Simulation summary

ωB97X-D3(BJ) gives the prereaction complex for gas-phase formation of RhHBrCl(CO) from RhCl(CO) and HBr by oxidative addition (OA) (triplet) an entropy at 298 K and 1 bar relative to the separated reactants of -111.9 J/(mol K), a total Hirshfeld charge on the first reactant's atoms of -0.08 e and a net spin population on the first reactant's atoms of 1.90.